Formula & Symmetry & System & measured & Theory & Remark & Result \\
\hline
Ga2AsSb & P3m1 & - & - & LDA & - & density of states within about 0.2 eV of the Fermi energy 0.038 states/eV per atom \\
Janus SnSSe & P3m1, no. 156 & free-standing 2D crystal, 2-layer stack & - & PBE+D3(BJ) & - & cleavage energy Ecl 0.36 J m-2 \\
trigonal C2As2Te & P-3m1, no. 164 & neutral C vacancy, 35-atom cell, chemical potentials of the pure elements & - & rSCAN & doubtful: it includes the strain energy of another functional's geometry & defect formation energy -1.59 eV \\
(110)-oriented tetragonal ordered In0.5Al0.5N surface & I-42d, no. 122 & film thickness 5.0 Å & In0.5Al0.5N (alloy, wurtzite, P63mc): optical gap = 2.56 eV (film, sputtered on sapphire, degenerate n-type 10^20-10^21 cm-3, Burstein-Moss shifted) & PBE0@PBE & - & calculated lowest direct band-gap energy E_dir 2.585 eV \\